Simulation summary

formula & symmetry & functional & result \\
\hline
Ti$_4$ZnInN$_2$ & P$\bar{6}$m2 & r2SCAN+rVV10+SOC & D(E) averaged from about 0.2 eV below to about 0.2 eV above E$_F$ 0.447 states/eV per atom \\
CaLaPdCu & Amm2 & HSE12s & D(E) averaged from about 0.2 eV below to about 0.2 eV above E$_F$ 0.585 states/eV per atom; average electron speed at the Fermi level 4.228 10⁵ m/s \\